[PET-OMat-S (machine-learned potential)] Ti2VGe6 (C222) (remark: without LO-TO splitting): highest Γ-point phonon frequency = 283 cm⁻¹
[GGA-PBEsol] Y₃ZnGa₂ (P-3m1) (remark: without LO-TO splitting): highest Γ-point phonon frequency = 188 cm⁻¹